Calculated properties

Within DFT (LDA), Au₅Pt₃ in #123 is found to have a DOS near E_F (about ±0.2 eV) of 0.534 states/eV per atom.
Within DFT-HSE06, HfW5Ga2 in P-4m2 (remark: doubtful) is found to have a DOS near E_F (about ±0.2 eV) of 0.254 states/eV per atom.
Within DFT-PBEsol, B19 TiPt in Pmma (+4.5% uniaxial strain along [001]) is found to have a DOS near E_F (about ±0.2 eV) of 0.967 states/eV per atom, a ⟨v_F⟩ of 3.395 10⁵ m/s, a strain-induced change in total energy of 22.51 meV per atom and a uniaxial stress (tension positive) of 10.05 GPa.
Ni2Te in Cmcm (+1.5% biaxial strain in the (010) plane) was studied in DFT-HSE06, where its DOS near E_F (about ±0.2 eV) equals 0.525 states/eV per atom.
Within DFT (LDA), MnPt₅ in #65 (+2% biaxial strain in the (010) plane) is found to have a DOS near E_F (about ±0.2 eV) of 1.145 states/eV per atom, a spin polarization around the Fermi energy of 22.74 % and a highest spin moment of any atom of 3.580 μB.
Within DFT-PBEsol, SiSn in Pmna is found to have a DOS near E_F (about ±0.2 eV) of 0.089 states/eV per atom.
ZrZnAl₂ in #123 was studied in DFT-r2SCAN, where its DOS near E_F (about ±0.2 eV) equals 0.234 states/eV per atom, its direction-averaged Drude plasma frequency equals 5.623 eV, its ω_p (basal plane) equals 5.518 eV, its intraband plasma energy for polarisation parallel to the c axis equals 5.828 eV, its orientationally averaged ρλ figure of merit equals 15.20 10⁻¹⁶ Ω m² and its ρ_0λ within the basal plane equals 15.68 10⁻¹⁶ Ω m².
Within DFT-PBEsol, HgSbAs in R3m is found to have a DOS near E_F (about ±0.2 eV) of 0.294 states/eV per atom, a ⟨v_F⟩ of 7.913 10⁵ m/s, a Hill-averaged shear modulus G_H of 13.34 GPa, an aggregate Young's modulus Y (VRH) of 34.60 GPa, a single-crystal elastic constant C11 of 58.65 GPa and a single-crystal elastic constant C12 of 27.29 GPa.
ZrNi₂Si₂ in #139 was studied in r2SCAN+rVV10, where its DOS near E_F (about ±0.2 eV) equals 0.536 states/eV per atom.
V₂Te in #139 was studied in DFT-PBEsol, where its DOS near E_F (about ±0.2 eV) equals 1.193 states/eV per atom, its ⟨v_F⟩ equals 2.833 10⁵ m/s, its direction-averaged Drude plasma frequency equals 4.617 eV, its ω_p (basal plane) equals 4.766 eV and its ρ_0λ within the basal plane equals 9.398 10⁻¹⁶ Ω m².
VFePt₂ in #123 was studied in DFT-r2SCAN (remark: doubtful), where its DOS near E_F (about ±0.2 eV) equals 0.459 states/eV per atom, its ⟨v_F⟩ equals 3.796 10⁵ m/s, its spin polarization around the Fermi energy equals -62.39 % and its highest spin moment of any atom equals 3.117 μB.
Ru₂CuZn in #99 was studied in DFT (LDA), where its DOS near E_F (about ±0.2 eV) equals 0.479 states/eV per atom and its ⟨v_F⟩ equals 4.594 10⁵ m/s.